DFT results

Formula; Symmetry; Method; V/N [Å³/atom]
ordered Hf0.25Zr0.5Ti0.25S2; C222; SevenNet-l3i5 (machine-learned potential); 23.6